intermetallic BaPtAuSn2 [P4/nmm] was studied in r²SCAN, where its density equals 10.13 g/cm³, its energy above competing phases equals -21 meV/atom, its cohesive energy equals 4.31 eV/atom and its states at Fermi level equals 0.46 per eV per atom.

CaPbAl4O8 (calcium lead aluminum oxide) [Imm2] was studied in r²SCAN+rVV10, where its net moment equals 0.00 μB per atom.

K2ZrO3 (potassium zirconium oxide) [Pnma] was studied in r²SCAN, where its density equals 3.38 g/cm³, its energy above competing phases equals 6 meV/atom and its cohesive energy equals 5.33 eV/atom. In the lab, K2ZrO3 (Pnma) shows a density of 3.3 g/cm³ (single crystal, X-ray density, X-ray diffraction).

The (01-18) surface of Ti3WC4 (titanium tungsten carbide) [R-3m] was studied in RPBE, where its adsorption energy of N by RPBE equals 0.29 eV.

The (10-1) surface of AgTa2F12 (silver tantalum fluoride) [P-1] was studied in r²SCAN+D4, where its surface energy equals 0.19 J/m².

Within r²SCAN, a neutral missing Rh atom (VRh) in intermetallic MgTiRh [P4/nmm] is found to have a change of the net moment by a vacancy of 0.00 μB.

Within r²SCAN+rVV10, Fe(N2H5)2(SO4)2 [P-1] is found to have an energy of formation of -0.88 eV per atom.

K2Pt(CN)6 [P-31m] was studied in derived from HSE06, and from the study of self-trapping (r²SCAN+rVV10, with the carrier's self-interaction removed), with any spin-orbit correction, where its computed band gap, with any spin-orbit shift, less the depth of the self-trapped hole's level equals 6.38 eV.

The (201) surface of SrSn2Br6 (strontium tin bromide) [C2/m] (atoms: as cut) was studied in DD-RSH-CAM, as a correction to r²SCAN+rVV10, where its ionisation energy by DD-RSH-CAM equals 7.92 eV and its electron affinity by DD-RSH-CAM equals 3.67 eV.

Ca2Au6Sb (calcium gold antimonide) [P-3m1] (compare: mixture) was studied in BEEF-vdW, where its formation energy in BEEF-vdW equals -0.526 eV per atom, its spread of the formation energy over BEEF-vdW's ensemble equals 0.104 eV per atom, its spread of the energy above the mixture of its competing phases equals 28 meV per atom and its share of the ensemble in which it lies below the mixture of its competing phases equals 33 %.

Interstitial Se in Al3O3N [R-3m] was studied in r²SCAN, where its volume that one added Se atom takes up equals 24.8 Å³ and its change of the cell's net moment with one Se atom added equals 0.00 μB.

Within r²SCAN, intermetallic Fe2Co5Sn [Pbam] is found to have a bulk modulus of 170 GPa.